First-principles data

gaseous BaH, name: barium monohydride | binary-encounter-Bethe (BEB) theory on G0W0 levels//ωB97X-D3(BJ) (remark: not checked against measurements; too low, as an outer core shell is left out) | total EI cross section (50 eV) 8.05 Å² | total EI cross section (70 eV) 6.97 Å² | total EI cross section (100 eV) 5.77 Å² | total EI cross section (200 eV) 3.68 Å² | total EI cross section (500 eV) 1.84 Å² | total EI cross section (1000 eV) 1.04 Å²
gaseous Ru(CO)4(PMe3), name: tetracarbonyl(trimethylphosphine)ruthenium | binary-encounter-Bethe (BEB) theory on G0W0 levels//ωB97X-D3(BJ) (remark: not checked against measurements) | total EI cross section (50 eV) 29.0 Å² | total EI cross section (70 eV) 31.2 Å² | total EI cross section (100 eV) 30.9 Å² | total EI cross section (200 eV) 25.2 Å² | total EI cross section (500 eV) 15.2 Å² | total EI cross section (1000 eV) 9.28 Å²
gaseous Ti(tBu)(OMe)3, name: (tert-butyl)trimethoxotitanium | binary-encounter-Bethe (BEB) theory on Hartree-Fock orbitals with an ωB97M-V threshold (remark: not checked against measurements) | total EI cross section (50 eV) 24.4 Å² | total EI cross section (70 eV) 26.5 Å² | total EI cross section (100 eV) 26.4 Å² | total EI cross section (200 eV) 21.6 Å² | total EI cross section (500 eV) 13.0 Å² | total EI cross section (1000 eV) 7.93 Å²
gaseous TiCl(NMe2)2, name: chlorobis(dimethylamido)titanium | binary-encounter-Bethe (BEB) theory on G0W0 levels//ωB97X-D3(BJ) (remark: not checked against measurements) | total EI cross section (50 eV) 23.6 Å² | total EI cross section (70 eV) 24.9 Å² | total EI cross section (100 eV) 24.1 Å² | total EI cross section (200 eV) 19.1 Å² | total EI cross section (500 eV) 11.2 Å² | total EI cross section (1000 eV) 6.79 Å²
gaseous Fe(CO)4(NCMe), name: (acetonitrile)tetracarbonyliron | binary-encounter-Bethe (BEB) theory on G0W0 levels//ωB97X-D3(BJ) (remark: not checked against measurements) | total EI cross section (50 eV) 20.4 Å² | total EI cross section (70 eV) 22.6 Å² | total EI cross section (100 eV) 23.1 Å² | total EI cross section (200 eV) 19.9 Å² | total EI cross section (500 eV) 12.6 Å² | total EI cross section (1000 eV) 7.87 Å²
gaseous SeMePh, name: methyl(phenyl)selenium | binary-encounter-Bethe (BEB) theory on G0W0 levels//ωB97X-D3(BJ) (remark: not checked against measurements) | total EI cross section (50 eV) 21.2 Å² | total EI cross section (70 eV) 21.9 Å² | total EI cross section (100 eV) 20.9 Å² | total EI cross section (200 eV) 16.1 Å² | total EI cross section (500 eV) 9.27 Å² | total EI cross section (1000 eV) 5.57 Å²
gaseous Cr(CO)4(OH2), name: aquatetracarbonylchromium | binary-encounter-Bethe (BEB) theory on G0W0 levels//ωB97X-D3(BJ) (remark: not checked against measurements) | total EI cross section (50 eV) 17.6 Å² | total EI cross section (70 eV) 19.5 Å² | total EI cross section (100 eV) 19.8 Å² | total EI cross section (200 eV) 17.0 Å² | total EI cross section (500 eV) 10.7 Å² | total EI cross section (1000 eV) 6.66 Å²
gaseous Zr(NEt2)2, name: bis(diethylamido)zirconium | binary-encounter-Bethe (BEB) theory on G0W0 levels//ωB97X-D3(BJ) (remark: not checked against measurements; a ground state's spin is unsure; spin-contaminated) | total EI cross section (50 eV) 35.1 Å² | total EI cross section (70 eV) 36.3 Å² | total EI cross section (100 eV) 34.8 Å² | total EI cross section (200 eV) 27.0 Å² | total EI cross section (500 eV) 15.6 Å² | total EI cross section (1000 eV) 9.41 Å²
gaseous GeH2(NHMe2), name: (dimethylamine)dihydridogermanium | binary-encounter-Bethe (BEB) theory on G0W0 levels//ωB97X-D3(BJ) (remark: not checked against measurements) | total EI cross section (50 eV) 13.7 Å² | total EI cross section (70 eV) 13.9 Å² | total EI cross section (100 eV) 13.1 Å² | total EI cross section (200 eV) 9.94 Å² | total EI cross section (500 eV) 5.65 Å² | total EI cross section (1000 eV) 3.38 Å²
gaseous Mo(EtCp)(CO)2(NO), name: dicarbonyl(ethylcyclopentadienyl)(nitrosyl)molybdenum | binary-encounter-Bethe (BEB) theory on G0W0 levels//ωB97X-D3(BJ) (remark: not checked against measurements) | total EI cross section (50 eV) 30.2 Å² | total EI cross section (70 eV) 32.3 Å² | total EI cross section (100 eV) 31.9 Å² | total EI cross section (200 eV) 25.8 Å² | total EI cross section (500 eV) 15.4 Å² | total EI cross section (1000 eV) 9.43 Å²
gaseous RhH(CO), name: carbonylhydridorhodium | binary-encounter-Bethe (BEB) theory on G0W0 levels//ωB97X-D3(BJ) (remark: not checked against measurements) | total EI cross section (50 eV) 10.2 Å² | total EI cross section (70 eV) 10.8 Å² | total EI cross section (100 eV) 10.6 Å² | total EI cross section (200 eV) 8.75 Å² | total EI cross section (500 eV) 5.33 Å² | total EI cross section (1000 eV) 3.28 Å²
gaseous W(N2), name: (dinitrogen)tungsten | binary-encounter-Bethe (BEB) theory on G0W0 levels//ωB97X-D3(BJ) (remark: not checked against measurements; a ground state's spin is unsure) | total EI cross section (50 eV) 10.6 Å² | total EI cross section (70 eV) 10.6 Å² | total EI cross section (100 eV) 10.0 Å² | total EI cross section (200 eV) 7.75 Å² | total EI cross section (500 eV) 4.51 Å² | total EI cross section (1000 eV) 2.72 Å²
gaseous CrCp2, name: bis(cyclopentadienyl)chromium | binary-encounter-Bethe (BEB) theory on G0W0 levels//ωB97X-D3(BJ) (remark: not checked against measurements) | total EI cross section (50 eV) 28.1 Å² | total EI cross section (70 eV) 29.5 Å² | total EI cross section (100 eV) 28.6 Å² | total EI cross section (200 eV) 22.8 Å² | total EI cross section (500 eV) 13.5 Å² | total EI cross section (1000 eV) 8.25 Å²
gaseous Ni(C2H4), name: (ethylene)nickel | binary-encounter-Bethe (BEB) theory on G0W0 levels//ωB97X-D3(BJ) (remark: not checked against measurements) | total EI cross section (50 eV) 10.9 Å² | total EI cross section (70 eV) 11.6 Å² | total EI cross section (100 eV) 11.7 Å² | total EI cross section (200 eV) 10.1 Å² | total EI cross section (500 eV) 6.62 Å² | total EI cross section (1000 eV) 4.24 Å²
gaseous Te(iPr)2, name: diisopropyltellurium | binary-encounter-Bethe (BEB) theory on G0W0 levels//ωB97X-D3(BJ) (remark: not checked against measurements) | total EI cross section (50 eV) 23.5 Å² | total EI cross section (70 eV) 24.0 Å² | total EI cross section (100 eV) 22.8 Å² | total EI cross section (200 eV) 17.4 Å² | total EI cross section (500 eV) 9.88 Å² | total EI cross section (1000 eV) 5.91 Å²
gaseous Ag(PF3), name: (trifluorophosphine)silver | binary-encounter-Bethe (BEB) theory on G0W0 levels//ωB97X-D3(BJ) (remark: not checked against measurements) | total EI cross section (50 eV) 10.8 Å² | total EI cross section (70 eV) 11.8 Å² | total EI cross section (100 eV) 12.1 Å² | total EI cross section (200 eV) 10.5 Å² | total EI cross section (500 eV) 6.74 Å² | total EI cross section (1000 eV) 4.24 Å²